{"compound": "tetragonal NiWTa2Se", "space_group": "No. 129", "method": "r2SCAN+rVV10", "magnetic moment per atom [Bohr magnetons per atom]": 0.00}
{"compound": "rhombohedral Ca3GeN3", "space_group": "No. 148", "method": "DFT-r2SCAN", "magnetic moment per atom [Bohr magnetons per atom]": 0.00}
{"compound": "monoclinic NbTiS4", "space_group": "No. 10", "method": "DFT-r2SCAN", "magnetic moment per atom [Bohr magnetons per atom]": 0.00}
{"compound": "LiRhO2", "space_group": "Fd-3m", "method": "r2SCAN+rVV10", "magnetic moment per atom [Bohr magnetons per atom]": 0.00}
{"compound": "rhombohedral V2Mg3O5", "space_group": "No. 166", "method": "DFT-r2SCAN", "magnetic moment per atom [Bohr magnetons per atom]": 0.00}
{"compound": "rhombohedral IrMgBiNaO6", "space_group": "No. 146", "method": "DFT-r2SCAN", "magnetic moment per atom [Bohr magnetons per atom]": 0.00}
{"compound": "Pt2SiS6", "space_group": "P-31m", "method": "HSE06+D3", "magnetic moment per atom [Bohr magnetons per atom]": 0.00}
{"compound": "tetragonal Rb2PtI6 (rubidium hexaiodoplatinate)", "space_group": "No. 128", "method": "DFT-PBE", "magnetic moment per atom [Bohr magnetons per atom]": 0.00}
{"compound": "cubic Al3Co3Si4", "space_group": "No. 229", "method": "DFT-PBE", "magnetic moment per atom [Bohr magnetons per atom]": 0.00}
{"compound": "AlZr3C2 MAX phase", "method": "DFT-r2SCAN", "magnetic moment per atom [Bohr magnetons per atom]": 0.00}
{"compound": "monoclinic Hf3TeSe5", "space_group": "No. 8", "method": "r2SCAN+rVV10", "magnetic moment per atom [Bohr magnetons per atom]": 0.00}
{"compound": "triclinic NiMgKF7", "space_group": "No. 2", "method": "DFT-r2SCAN", "magnetic moment per atom [Bohr magnetons per atom]": 0.00}